First-principles data

MoRu2Co (P-6m2) by MACE-MPA-0 (machine-learned potential) -> shear modulus (Hill average) 106.2 GPa, Young's modulus (Hill average) 283.6 GPa, elastic constant C11 427.5 GPa, elastic constant C12 216.1 GPa, elastic constant C13 199.5 GPa, elastic constant C33 495.2 GPa
PdPtSi (P-62m, no. 189) by PET-OMat-S (machine-learned potential) -> shear modulus (Hill average) 52.03 GPa, Young's modulus (Hill average) 142.9 GPa, elastic constant C11 267.9 GPa, elastic constant C12 188.8 GPa, elastic constant C13 153.5 GPa, elastic constant C33 206.8 GPa
CdMg2O4Zn (I4/mmm, no. 139) by MACE-MPA-0 (machine-learned potential) -> shear modulus (Hill average) 69.32 GPa, Young's modulus (Hill average) 179.1 GPa, highest zone-centre vibration of the computed cell 549.1 cm⁻¹, energy relative to the P4mm order with 29% unlike pairs 17.50 meV/atom
GeRu4Si3 (R3, no. 146) by MACE-MPA-0 (machine-learned potential) -> shear modulus (Hill average) 107.2 GPa, Young's modulus (Hill average) 266.0 GPa, elastic constant C11 341.5 GPa, elastic constant C12 110.4 GPa, elastic constant C13 73.09 GPa, elastic constant C33 341.1 GPa
C3Ge5 (P-43m, no. 215) by PW91 (remark: doubtful) -> shear modulus (Hill average) 81.24 GPa, Young's modulus (Hill average) 193.1 GPa, elastic constant C11 186.8 GPa, elastic constant C12 61.45 GPa, elastic constant C44 96.66 GPa, Poisson's ratio (Hill average) 0.188
rock-salt SbY by MACE-MPA-0 (machine-learned potential) -> shear modulus (Hill average) 35.42 GPa, Young's modulus (Hill average) 88.38 GPa, elastic constant C11 138.9 GPa, elastic constant C12 18.10 GPa, elastic constant C44 24.39 GPa, Poisson's ratio (Hill average) 0.248
Ba2O6ScTa (P4/mmm, no. 123) by SevenNet-l3i5 (machine-learned potential) -> shear modulus (Hill average) 87.93 GPa, Young's modulus (Hill average) 218.3 GPa, elastic constant C11 288.9 GPa, elastic constant C12 86.75 GPa, elastic constant C13 76.70 GPa, elastic constant C33 220.1 GPa
InN5Y4 (Immm, no. 71) by PET-OMat-S (machine-learned potential) -> shear modulus (Hill average) 98.85 GPa, Young's modulus (Hill average) 242.8 GPa, Poisson's ratio (Hill average) 0.228, longitudinal speed of sound in a polycrystal 6.717 km/s, transverse speed of sound in a polycrystal 3.987 km/s, elastic Debye temperature 539.9 K
BiFe2LaO6 (R3, no. 146) by CHGNet 0.3.0 (machine-learned potential) -> shear modulus (Hill average) 40.85 GPa, Young's modulus (Hill average) 106.4 GPa, elastic constant C11 175.6 GPa, elastic constant C12 95.70 GPa, elastic constant C13 52.36 GPa, elastic constant C33 105.2 GPa
Cd5CoO6 (P3m1, no. 156) by CHGNet 0.3.0 (machine-learned potential) -> shear modulus (Hill average) 22.15 GPa, Young's modulus (Hill average) 61.41 GPa, elastic constant C11 119.5 GPa, elastic constant C12 81.42 GPa, elastic constant C13 69.98 GPa, elastic constant C33 127.1 GPa
As2CaMg2 (P-3m1, no. 164) by SevenNet-l3i5+D3(BJ) (machine-learned potential) -> shear modulus (Hill average) 32.48 GPa, Young's modulus (Hill average) 81.94 GPa, elastic constant C11 101.2 GPa, elastic constant C12 40.62 GPa, elastic constant C13 37.31 GPa, elastic constant C33 84.55 GPa
Co3Ge4Ni4 (P3m1, no. 156) by PET-OMat-S (machine-learned potential) -> shear modulus (Hill average) 49.69 GPa, Young's modulus (Hill average) 135.6 GPa, elastic constant C11 268.3 GPa, elastic constant C12 172.8 GPa, elastic constant C13 91.23 GPa, elastic constant C33 261.2 GPa